{"formula": "the aqueous cleavage of the Zr-O bond of Zr(OH)3-OZr(OH)3 (a cluster model of ZrO2) by F⁻", "case": "3 further explicit waters, etchant at 1 mol/L, a path on which the metal first binds the new group", "xc": "ωB97M-V/SMD//B3LYP-D4", "remark": "this method missed its lab check; the metal has fewer neighbors than in many solids, so may react far more easily than its film; the metal may hold too few waters; ωB97M-V's barriers on metals are below measured ones; forms with a further bridge, which can be much lower, were left out", "contribution of the gas-phase electronic energy to Δ‡G at T = 25 °C [kJ/mol]": 46.5, "continuum solvation correction ΔΔG_solv to the free-energy barrier at 25 °C [kJ/mol]": -1.3, "ΔZPVE term in ΔG‡ (25 °C) [kJ/mol]": 4.2, "thermal enthalpy component of the free energy barrier at 25 °C [kJ/mol]": -4.4, "−TΔS‡ at 25 °C [kJ/mol]": 8.6}
{"formula": "4H-SiC", "sg": "P63mc", "case": "Si on C's site next to interstitial F, 4H polytype, charge 0, spin 1/2, on the hexagonal site of C, about Cs symmetry, nucleus: Si with 3 C at 1.84 to 1.91 Å, 1 F at 2.07 Å and 1 Si at 2.22 Å, 2.22 Å from the atom with the most spin", "xc": "DFT-HSE06", "remark": "this charge is never the stable one", "Voronoi atomic spin population ρ [electrons]": 0.082, "s-orbital spin population in the atom's PAW sphere [electrons]": 0.006, "net p-electron spin within the atom's projector augmented-wave sphere [electrons]": 0.040, "N_d↑ − N_d↓ in the atom's PAW sphere [electrons]": 0.006}